According to PBEsol ΔSCF on r2SCAN+rVV10 geometries, a surface Hf atom (bonded to 3 O and 4 F, and to F of the adsorbate; 2.1 Å below the adsorbate-free surface's top heavy atom) beside intact adsorbed ClF3 on fluorinated (1̄11) facet of m-HfO₂ (θ_F = 18.3 nm⁻²) (coverage 0.76 per nm²) (remark: its lab check passed, but had no case like this; the surface is metastable, as it has a lower form; partly dissociated, with a bond stretched by over 18%; its calibration, in a metal, may not carry over; a bond of the surface opens; less sure for a transition metal in a compound) has a core-level Hf 4f7/2 binding energy (from the vacuum level of the adsorbate-free surface, calibrated to one measured line) of 24.26 eV.